MgO (Fm-3m), Re on Mg's site, net spin 2 μB at charge +3 and 3 μB at charge +2 by HISS (remark: such values missed their lab check) -> PL band width W(0 K) for electron capture by the +3 state 0.78 eV
4H-carborundum, Si_C-O_i pair, on the quasi-cubic site of C, net spin 1 μB at charge +1 and 0 μB at charge 0 by HSE06 (remark: one charge is never the lowest (negative U); such values missed their lab check) -> PL band width W(0 K) for electron capture by the +1 state 0.45 eV
alpha-Al2O3 (R-3c), Ga on Al's site next to interstitial H, net spin 1 μB at charge -2 and 0 μB at charge -3, in a metastable form at charge -2 by r2SCAN (remark: it has rearranged away from the named sites; the pair isn't bound at some charges; such values missed their lab check) -> photoluminescence linewidth at 0 K for recombination of a valence-band hole with the defect in charge state -3 0.79 eV
hexagonal lanthanum(III) oxide, N_O, net spin 2 μB at charge +3 and 1 μB at charge +2 by DD-r2SCAN (remark: one charge is never the lowest (negative U); such values missed their lab check) -> PL band width W(0 K) for electron capture by the +3 state 0.48 eV
monoclinic HfO2 (P21/c), vacancy of O next to interstitial H, on the O site with 3 Hf neighbours at a mean 2.08 Å, net spin 0 μB at charge +3 and 1 μB at charge +2 by HSE06 (remark: one charge is never the lowest (negative U); the pair isn't bound at some charges; such values missed their lab check) -> PL band width W(0 K) for electron capture by the +3 state 0.50 eV
zincblende gallium monoarsenide, F_As, net spin 0 μB at charge +2 and 1 μB at charge +1 by HSE06 (remark: one charge is never the lowest (negative U); such values missed their lab check) -> PL band width W(0 K) for electron capture by the +2 state 0.10 eV
cubic carbon (Fd-3m), Zn_C, net spin 1 μB at charge -1 and 0 μB at charge -2 by r2SCAN (remark: such values missed their lab check) -> PL band width W(0 K) for electron capture by the -1 state 0.22 eV
ordered Hf0.5Zr0.5O2 (Pc), Al_Zr-H_i pair, net spin 1 μB at charge -1 and 0 μB at charge -2, in a metastable form at charge -1 by DD-r2SCAN (remark: one charge is never the lowest (negative U); such values missed their lab check) -> PL band width W(0 K) for electron capture by the -1 state 0.63 eV